First-principles data

We ran GAM on silver antimony ditelluride (AgSbTe2) (C2/m, No. 12) and found that its ΔHf is 0.0 eV per atom. When AgSbTe2 (Fm-3m) is measured, the formation enthalpy is -44.5 kJ/mol (298 K, EMF). We ran PET-OMAD-S (machine-learned potential) on ordered Zn0.375Hg0.625Se0.5Te0.5 (P1, No. 1) and found that its ΔHf is -0.3 eV per atom.